{"compound": "Si(111), with one H on each top Si atom", "system": "surface Si atom (bonded to H and 3 Si; 0.9 Å below the adsorbate-free surface's top heavy atom) beside reacted Cl2 (split into 2 × Cl (on Si)), coverage 0.87 per nm²", "method": "PBEsol ΔSCF on r²SCAN+rVV10 geometries", "remark": "other products may be lower", "core-level Si 2p3/2 binding energy (from the vacuum level of the adsorbate-free surface, calibrated to one measured line) [eV]": 104.16, "core-level Si 2p3/2 binding-energy shift (relative to the substrate's own line) [eV]": 0.04}